Simulation summary

Within PBEsol+DMFT, Ir5CoAl4 [P4/mmm] is found to have a largest persistent d-electron local moment in the paramagnet of 1.824 μB and a largest instantaneous d-shell magnetic moment of 2.012 μB. A gold-on-iron substitution (Au_Fe) (next to 7 Al and 3 Fe) in Al7Fe5La [C2, no. 5] (1/10 substitution) was studied in PBEsol+DMFT, where its largest persistent d-electron local moment in the paramagnet equals 1.699 μB and its largest instantaneous d-shell magnetic moment equals 2.272 μB. Within PBEsol+DMFT, a mercury-on-aluminum substitution (Hg_Al) in AlMn [Pm-3m, no. 221] (1/16 substitution) is found to have a largest persistent d-electron local moment in the paramagnet of 2.090 μB and a largest instantaneous d-shell magnetic moment of 2.657 μB. Within PBEsol+DMFT, FeBiO3 [R-3c, no. 167] is found to have a largest persistent d-electron local moment in the paramagnet of 4.666 μB and a largest instantaneous d-shell magnetic moment of 4.697 μB. Within PBEsol+DMFT, a copper-on-manganese substitution (Cu_Mn) in Hg3MnSe4 [P-43m, no. 215] (1/4 substitution) is found to have a largest persistent d-electron local moment in the paramagnet of 4.487 μB and a largest instantaneous d-shell magnetic moment of 4.532 μB. A cobalt-on-iron substitution (Co_Fe) in FeTa3S6 [P6_322, no. 182] (1/4 substitution) was studied in PBEsol+DMFT, where its largest persistent d-electron local moment in the paramagnet equals 0.790 μB and its largest instantaneous d-shell magnetic moment equals 1.577 μB. Within PBEsol+DMFT, RuLaBa2O6 [P-1, no. 2] (remark: not the ground state) is found to have a largest persistent d-electron local moment in the paramagnet of 2.397 μB and a largest instantaneous d-shell magnetic moment of 2.709 μB. A neutral vacancy on the bromine sublattice (V_Br) (site 2 of 2) in CuCsBr3 [I4/mmm, no. 139] (supercell size: 30 atoms) was studied in PBEsol+DMFT, where its largest persistent d-electron local moment in the paramagnet equals 0.049 μB and its largest instantaneous d-shell magnetic moment equals 0.358 μB.